First-principles data

r²SCAN+rVV10 with HSE06 band edges gives Fm-3m BaSe(100) on Ibam Ba2ZnAs2(010) a ΔE$_v$ (BaSe relative to Ba$_2$ZnAs$_2$) of -1.63 eV and a ΔE$_c$ (BaSe relative to Ba$_2$ZnAs$_2$) of -0.0763 eV.

r²SCAN+rVV10 with HSE06 band edges gives the ZnSe (100)/LaSF (001) heterojunction a ΔE$_v$ (ZnSe relative to LaSF) of 1.43 eV and a ΔE$_c$ (ZnSe relative to LaSF) of 1.42 eV.

r²SCAN+rVV10 with HSE06 band edges predicts that the MgCl$_2$ (0001)/RuSb$_2$ (110) heterojunction has a ΔE$_v$ (MgCl$_2$ relative to RuSb$_2$) of -4.16 eV and a ΔE$_c$ (MgCl$_2$ relative to RuSb$_2$) of 2.32 eV.

r²SCAN+rVV10 with HSE06 band edges predicts that P21/c Ca3WO6(010) on Cmce P(010), fit 2 has a ΔE$_v$ (Ca$_3$WO$_6$ relative to P) of -4.32 eV and a ΔE$_c$ (Ca$_3$WO$_6$ relative to P) of -0.0977 eV.

r²SCAN+rVV10 with HSE06 band edges gives the tetragonal HfO$_2$ (001)/SiO$_2$ (110) (I$\bar{4}$2d) heterojunction a ΔE$_v$ (HfO$_2$ relative to SiO$_2$) of 0.886 eV and a ΔE$_c$ (HfO$_2$ relative to SiO$_2$) of -0.637 eV.

r²SCAN+rVV10 with HSE06 band edges gives the PrBr$_3$ (10$\bar{1}$1)/Ge (100) heterojunction (remark: 4f levels left out) a ΔE$_v$ (PrBr$_3$ relative to Ge) of -2.91 eV and a ΔE$_c$ (PrBr$_3$ relative to Ge) of 0.731 eV.

r²SCAN+rVV10 with HSE06 band edges predicts that the GaP (110)/Au$_2$O$_3$ (010) heterojunction has a ΔE$_v$ (GaP relative to Au$_2$O$_3$) of 1.24 eV and a ΔE$_c$ (GaP relative to Au$_2$O$_3$) of 0.953 eV.

r²SCAN+rVV10 with HSE06 band edges predicts that the K$_3$OI (100)/Si (110) heterojunction, fit 2 has a ΔE$_v$ (K$_3$OI relative to Si) of -0.871 eV and a ΔE$_c$ (K$_3$OI relative to Si) of 0.368 eV.

r²SCAN+rVV10 with HSE06 band edges predicts that the LaYO$_3$ (110)/LiNbO$_2$ (0001) heterojunction has a ΔE$_v$ (LaYO$_3$ relative to LiNbO$_2$) of -3.08 eV and a ΔE$_c$ (LaYO$_3$ relative to LiNbO$_2$) of 0.918 eV.

r²SCAN+rVV10 with HSE06 band edges gives the Ca$_3$AsN (110)/ZrSiO$_4$ (100) heterojunction a ΔE$_v$ (Ca$_3$AsN relative to ZrSiO$_4$) of 5.23 eV and a ΔE$_c$ (Ca$_3$AsN relative to ZrSiO$_4$) of 0.369 eV.

r²SCAN+rVV10 with HSE06 band edges predicts that the Ca$_2$Ge (011)/AlSb (110) heterojunction has a ΔE$_v$ (Ca$_2$Ge relative to AlSb) of 0.324 eV and a ΔE$_c$ (Ca$_2$Ge relative to AlSb) of -0.535 eV.

r²SCAN+rVV10 with HSE06 band edges gives Pnma YF3(101) on P63mc CdSe(11-20) a ΔE$_v$ (YF$_3$ relative to CdSe) of -5.11 eV and a ΔE$_c$ (YF$_3$ relative to CdSe) of 3.74 eV.

r²SCAN+rVV10 with HSE06 band edges predicts that the SrMg$_2$As$_2$ (10$\bar{1}$1)/cubic ZrO$_2$ (110) heterojunction has a ΔE$_v$ (SrMg$_2$As$_2$ relative to ZrO$_2$) of 3.07 eV and a ΔE$_c$ (SrMg$_2$As$_2$ relative to ZrO$_2$) of -0.0661 eV.

r²SCAN+rVV10 with HSE06 band edges predicts that the RbHgF$_3$ (100)/BaSe (100) heterojunction has a ΔE$_v$ (RbHgF$_3$ relative to BaSe) of -1.56 eV and a ΔE$_c$ (RbHgF$_3$ relative to BaSe) of -2.00 eV.

r²SCAN+rVV10 with HSE06 band edges gives C2/m Gd3BiO3(100) on P-4m2 InGaAs2(100) [zincblende (110)] (remark: 4f levels left out) a ΔE$_v$ (Gd$_3$BiO$_3$ relative to InGaAs$_2$) of 1.24 eV and a ΔE$_c$ (Gd$_3$BiO$_3$ relative to InGaAs$_2$) of 1.30 eV.

r²SCAN+rVV10 with HSE06 band edges gives the Ba$_2$NF (10$\bar{1}$4)/LiAlSi (110) heterojunction a ΔE$_v$ (Ba$_2$NF relative to LiAlSi) of -1.72 eV and a ΔE$_c$ (Ba$_2$NF relative to LiAlSi) of -0.340 eV.